PET-OMAD-S (machine-learned potential) predicts that WMo2Si6 (space group No. 21) (under uniaxial strain of -3% in the [010] direction) (remark: without LO-TO splitting) has a highest-frequency Γ mode without LO–TO splitting of 423 cm-1. MACE-MPA-0 (machine-learned potential) predicts that PbSi7C8 (space group No. 156) (remark: without LO-TO splitting) has a highest-frequency Γ mode without LO–TO splitting of 852 cm-1. SevenNet-0 (machine-learned potential) gives CdGaAlSe4 (space group No. 82) (remark: without LO-TO splitting) a highest-frequency Γ mode without LO–TO splitting of 336 cm-1. SevenNet-0+D3(BJ) (machine-learned potential) gives ordered GaTe0.5Se0.5 (space group No. 187) (under uniaxial strain of +1.6% in the [1-100] direction) (remark: without LO-TO splitting) a highest-frequency Γ mode without LO–TO splitting of 277 cm-1. PBEsol gives CoPt (space group No. 221) (at a pressure of 6 GPa) (remark: doubtful; without LO-TO splitting) a highest-frequency Γ mode without LO–TO splitting of 221 cm-1. MACE-MPA-0 (machine-learned potential) predicts that Ni2Cu3Al3 (space group No. 187) (remark: without LO-TO splitting) has a highest-frequency Γ mode without LO–TO splitting of 361 cm-1. PBEsol predicts that a sheet of WMoTe4 (remark: without LO-TO splitting) has a highest-frequency Γ mode without LO–TO splitting of 287 cm-1. PBE+D3(BJ) predicts that PbGeF8 (space group C2/m) (remark: without LO-TO splitting) has a highest-frequency Γ mode without LO–TO splitting of 742 cm-1.